First-principles data

Q: What does r2SCAN+rVV10 give for RbIr2Sb2 (I4/mmm)?
A: The heat of formation is -0.33 eV/atom.

Q: What does r2SCAN+U give for Ni9O10 (P-1, triclinic)?
A: The heat of formation is -1.14 eV/atom.

Task: estimate the r2SCAN result for LaNi2As2 (P4/nmm).
Answer: heat of formation -0.93 eV/atom

Task: estimate the r2SCAN result for Ni3Co4 (I4/mmm, tetragonal).
Answer: heat of formation 0.00 eV/atom

Task: estimate the r2SCAN result for AgKCO3 (Ibca, orthorhombic).
Answer: heat of formation -1.43 eV/atom

Task: estimate the HSE06 result for ordered Ba0.875Ca0.125GeO3 (P1, triclinic).
Answer: heat of formation -2.35 eV/atom

Task: estimate the r2SCAN result for TiS (P-6m2, hexagonal).
Answer: heat of formation -1.65 eV/atom
Measurements on TiS (P63/mmc) find a formation enthalpy of -65 kcal/mol, or -1.41 eV/atom (298 K).

Task: estimate the r2SCAN+rVV10 result for TeSeO4 (Cc, monoclinic).
Answer: heat of formation -0.95 eV/atom

Q: What does r2SCAN+U+rVV10 give for MgW2O6 (Pmn21)?
A: The heat of formation is -2.28 eV/atom.

Task: estimate the r2SCANh result for Mg32Si15As (Im-3m, cubic).
Answer: heat of formation -0.23 eV/atom

Task: estimate the r2SCAN+U+rVV10 result for GaBiO4 (I4_1md, tetragonal) (without spin polarization).
Answer: heat of formation -1.46 eV/atom

Task: estimate the r2SCAN result for Al2Zn15Y2 (R-3m, rhombohedral).
Answer: heat of formation -0.28 eV/atom

Q: What does r2SCAN give for RbNa3Ag8 (P3m1)?
A: The heat of formation is -0.01 eV/atom.

Q: What does r2SCAN give for SnGa2MgN4 (I-4, tetragonal)?
A: The heat of formation is -0.54 eV/atom.

Task: estimate the PBEsol result for Pd2B (Pnnm, orthorhombic).
Answer: heat of formation -0.30 eV/atom

Q: What does HSEsol give for ordered Cd0.875Zn0.125In2Br4 (C2/m, monoclinic)?
A: The heat of formation is -0.81 eV/atom.